DFT results

Within r2SCAN+rVV10, polar Pca2₁ HfO₂ containing Sc on 12.5% of cation sites together with compensating O-site vacancies on 3.12% of O sites ((111) film, ε_xx = ε_yy = +2%, single SQS cell (Hf₂₈Sc₄O₆₂)) is found to have a mean Born effective charge of Sc of 3.92 e, a mean Born effective charge of Hf of 5.13 e and a mean Born effective charge of O of -2.57 e.